Computed values

Within HSE06@PBE, a sheet of W2SSe3 in Pmc21 (2 layers) (remark: doubtful) is found to have an electron affinity of 3.77 eV.

A neutral S-on-P antisite in ZnPS3 in C2/m (30-atom cell) was studied in r2SCAN meta-GGA (remark: doubtful: the moment doesn't fit the electron count, so bands are partly filled on this k-mesh), where its net spin moment of the cell equals 0.780 μB and its largest spin moment on one atom equals 0.127 μB.

Within DFT-LDA, a (111)-oriented surface of L12 Fe3Ga in Pm-3m, no. 221 (4.2 Å thick) is found to have a density of states within about 0.2 eV of the Fermi level of 1.416 states/eV per atom, a spin polarisation near the Fermi level of 21.00 % and a largest spin moment on one atom of 1.733 μB.

A (10-11)-oriented surface of hcp cadmium (11.9 Å thick) was studied in DFT (PBE) (remark: doubtful: the cells may differ in a second way, such as a distortion that only some of them made, so their differences needn't come from the stated change), where its density of states within about 0.2 eV of the Fermi level equals 0.364 states/eV per atom.

Within DFT (PBE), a neutral Al vacancy (next to 1 As and 3 P) in Al2PAs in R3m, no. 160 (supercell size: 28 atoms) (remark: doubtful: the moment doesn't fit the electron count, so bands are partly filled on this k-mesh) is found to have a computed widest gap near the Fermi level of 1.297 eV and a computed gap between filled and empty levels of 0.000 eV.

A 2D sheet of silicon arsenide was studied in DFT (PBEsol), where its ionization energy equals 5.37 eV.

Pb2ZrTiO6 in P4mm was studied in DFT (PBEsol), where its lattice constant a equals 3.995 Å, its lattice constant c equals 8.409 Å, its density equals 8.036 g/cm³, its mean distance to the nearest neighbour equals 2.066 Å and its mean distance from Zr to its 5 nearest neighbours equals 2.035 Å.

Within DFT (PBE), a S-on-N substitution (site 4 of 4) in alpha-silicon nitride (substituted fraction x = 1/16) is found to have a lattice constant a of 7.890 Å, a lattice constant c of 5.704 Å, a mean distance from the doped site to its 3 nearest neighbours of 2.181 Å and a change in volume per atom of 2.889 %.

A 2D sheet of Ga3SeS2 in C2/m, no. 12 (2-layer-thick film) was studied in r2SCAN+rVV10, where its electron affinity equals 3.82 eV.

A neutral Zr vacancy in TaZrCu in I4mm, no. 107 (supercell size: 27 atoms) was studied in r2SCAN meta-GGA, where its density of states within about 0.4 eV of the Fermi level equals 0.852 states/eV per atom.

Within PBE+D3(BJ), a Cd-on-Ga substitution in chalcopyrite copper gallium diselenide (substituted fraction x = 1/8) (remark: doubtful: it includes the strain energy of another functional's geometry) is found to have a substitution energy of 0.66 eV.

Within HSE06@PBE, a 2D sheet of Cd3Br4Cl2 in P-1, no. 2 (1L) is found to have an ionization energy of 8.16 eV.

Within HSEsol, a sheet of HfSe2 is found to have an ionization energy of 6.01 eV.

An As-on-P substitution (next to 6 Ti) in TiWCP in P-6m2, no. 187 (substituted fraction x = 1/8) was studied in DFT (PBE), where its substitution energy equals 0.60 eV.

A 2D sheet of WSeTe was studied in DFT (PBE) (remark: doubtful), where its ionization energy equals 4.60 eV.

As measured, Pd2Si (P-62m) has a work function of 5.1 eV. A (10-10)-oriented surface of hexagonal palladium silicide (22.4 Å thick) was studied in DFT (PBEsol), where its work function equals 4.80 eV.

Within r2SCAN meta-GGA, a (110)-oriented surface of bcc radium (17.9 Å thick) is found to have a mean distance to the nearest neighbour of 4.517 Å, a distance between the film's outermost nuclei of 14.76 Å and a shortest distance between two atoms of 4.507 Å.

A sheet of PAsO4 in Pnma (1 layer) was studied in MACE-MPA-0+D3(BJ) (machine-learned potential) (remark: doubtful: it relaxed to a cell whose proportions differ from the given one's by over 8%), where its cleavage energy equals 0.72 J/m2.

SnPb3SSe2Te in Pmmm was studied in PET-OMat-S (machine-learned potential), where its formation energy equals -0.48 eV/atom.

Experiment gives bulk TiS2 (C6 (CdI2 type), P-3m1) an optical gap of 0.7 eV (298 K, near-stoichiometric, slightly Ti-rich). The (110) surface of TiS2 in I-42d (5.7 Å film) was studied in HSE03, where its computed band gap equals 1.65 eV.

Within DFT (PBE), the (010) surface of KHS in P21/m (9.7 Å film) is found to have an ionization energy of 4.88 eV.

Within DFT-LDA, a (001)-oriented surface of krutaite (copper diselenide) (12.0 Å thick) is found to have a density of states within about 0.2 eV of the Fermi level of 0.557 states/eV per atom.

A sheet of Li2ReCl6 in R-3 (1 layer) was studied in DFT-LDA (remark: doubtful: it includes the strain energy of another functional's geometry), where its formation energy equals -1.41 eV/atom.

Within DFT-LDA, a Bi-on-Ge substitution in Si3C2Ge in P2_1, no. 4 (substituted fraction x = 1/4) (remark: doubtful: it includes the strain energy of another functional's geometry) is found to have a substitution energy of 1.79 eV.